DFT results

crystal  space group  system  method  result
(1 1 0) Zr3Ag2Zn2 surface  #139  -  r2SCAN  surface energy 1.58 J m⁻²
MnHfN2  #33  -  HSE06  calculated smallest valence-to-conduction band separation at the same k-point 3.30 eV; calculated E_g^SOC 2.52 eV; density ρ 7.75 g/cm^3; energy above the lowest-energy combination of other phases 52 meV atom⁻¹
PdRuSbTe3  Pca21  (010) surface  r2SCAN+rVV10  E_vac − E_F 4.69 eV
AgCuIn2Te2Se2  #5  -  HSE06  calculated smallest valence-to-conduction band separation at the same k-point 0.78 eV; calculated E_g^SOC 0.61 eV
Nb16N17  #25  -  r2SCAN  average volume per atom 10.8 Å^3/atom
Cs3Mg2ZnAs3  C2/m  -  G₀W₀@r2SCAN  calculated electronic energy gap E_g in the G0W0 approximation 1.87 eV
Mn3Pd  #47  -  r2SCAN  net magnetic moment μ 0.00 Bohr magnetons per atom
europium molybdate  #15  -  r2SCAN  ΔH_f -2.52 eV per atom
SrRuO4  #88  -  r2SCAN  ⟨γ⟩_Wulff 0.53 J m⁻²; Wulff area fraction of the main facet family 36 %; flatness of the equilibrium crystal shape 1.45; elongation of the equilibrium crystal shape 1; particle sphericity from the Wulff construction 0.91; ΔE_f (5 nm particle) -1.747 eV per atom
Ag3TiTaS6  #143  Cl_S  derived from HSE06, and from the study of a defect (r2SCAN+rVV10, against HSE06's band edges, with one trapped carrier's self-interaction removed)  ionized donor formation energy with the Fermi level at the conduction band minimum 0.97 eV
(1 1 0) SrCaO2 surface  #123  -  r2SCAN  surface energy 0.61 J m⁻²
RbPd2  #227  -  r2SCAN  ΔH_f 0.06 eV per atom
Pb15RhS32  #1  -  HSE06  ΔH_f -0.31 eV per atom
LaAlN2  Pnma  -  r2SCAN  density ρ 5.56 g/cm^3; energy above the lowest-energy combination of other phases 126 meV atom⁻¹; cohesive energy E_c 5.74 eV per atom
Ca2AuC6  #164  -  r2SCAN  shear modulus G 73 GPa; Young's modulus (Y) 180 GPa
(2 1 0) MnP-type tungsten phosphide surface  #62  -  r2SCAN  E_vac − E_F 4.52 eV
(1 0 0) titanium diantimonide surface  #58  -  r2SCAN+rVV10  surface energy 0.97 J m⁻²
Cs8PtSn7I8O48  P312  -  r2SCANh  density ρ 4.91 g/cm^3
CaNiSi2O6  C2/c  (110) surface  r2SCAN  molecular H2 adsorption energy (DFT, r2SCAN) -0.14 eV
TaB17N18  #8  -  HSE06+D3  maximum magnetic moment on an individual atom 0.43 Bohr magnetons; volume magnetization μ_0M 0.00 T
Co3MnNbTe4  #8  -  r2SCAN  average volume per atom 21.9 Å^3/atom
La3CTe  #221  -  r2SCAN+rVV10  density ρ 6.77 g/cm^3; energy above the lowest-energy combination of other phases 162 meV atom⁻¹; cohesive energy E_c 5.29 eV per atom; density of states at the Fermi level 0.75 per eV per atom
CeTm2Co  Pnma  -  r2SCAN  average volume per atom 24.8 Å^3/atom
ErNi2Al  #194  -  r2SCAN  density ρ 8.12 g/cm^3; energy above the lowest-energy combination of other phases 15 meV atom⁻¹; density of states at the Fermi level 0.52 per eV per atom